crystal; space group; system; theory; remark; result
MgCd2ZnTe4; Cm; -; DFT (PBE); -; "unit cell dimension a 15.19 Å; b-axis length 4.582 Å; length of lattice vector c 7.951 Å; mass density 5.026 g/cm3; nearest-neighbor distance averaged over all atoms 2.762 Å; conventional unit-cell parameter β 99.97 °"
(001)-oriented AlBMo MAB phase surface; -; slab thickness = 7.7 Å; r2SCAN+rVV10; -; average DOS within approximately ±0.2 eV of the Fermi level 0.460 states/eV per atom
(100)-oriented C5TiZr4 surface; C2/m, No. 12; slab thickness = 9.5 Å; DFT (PBE); -; average DOS within approximately ±0.2 eV of the Fermi level 0.490 states/eV per atom
GeO8TiZr2; Pmmm, No. 47; -; DFT (PBEsol); -; computed energy band gap 1.4 eV
GePt; -; film, in (010) orientation,, approximately 7 Å thick; DFT (PBEsol); -; "unit cell dimension a 5.740 Å; b-axis length 6.091 Å; nearest-neighbor distance averaged over all atoms 2.460 Å; thickness t measured between outermost atomic centres 5.729 Å"
(110)-oriented BiHfPt surface; I4mm, No. 107; slab thickness = 9.7 Å; r2SCAN meta-GGA; -; computed energy band gap 0.0 eV
Bi5SbSe9; -; 2D form; r2SCAN+D4; doubtful; electron affinity 4.9 eV
Ge2IrPt; Pmc21, No. 26; -; PET-MAD-S 1.6 (machine-learned potential); -; bulk modulus B0 143 GPa
(001)-oriented HfO4Ti surface; P21, No. 4; slab thickness = 15.2 Å; DFT (PBEsol); -; ionization energy 4.2 eV
HLi; I4/mmm, No. 139; Pb at the Li position (Pb_Li), -1% (001) epitaxial strain, dopant fraction 1/27; HSE06 hybrid DFT; -; "computed largest spacing between adjacent energy levels near the Fermi level 1.083 eV; computed highest occupied to lowest unoccupied eigenvalue gap 0.000 eV"
(110)-oriented CuSn4 surface; Ccce, No. 68; slab thickness = 11.3 Å; r2SCAN meta-GGA; doubtful; average DOS within approximately ±0.2 eV of the Fermi level 0.428 states/eV per atom
GeSiW; I4mm, No. 107; -; revTPSS; -; average DOS within approximately ±0.4 eV of the Fermi level 0.184 states/eV per atom